Nb$_2$W$_2$STe$_7$ (No. 156), substitutional Sb on the S site, 1-in-4 replacement by r²SCAN+rVV10 => lattice constant a 3.577 Å, lattice constant c 27.73 Å, mean distance from the doped site to its 3 nearest neighbours 2.765 Å, change in volume per atom 1.015 %
TaW2MoSi8 (C2/m), neutral Ta-on-W antisite, 36-atom cell by HSE => density of states within about 0.4 eV of the Fermi level 0.181 states/eV per atom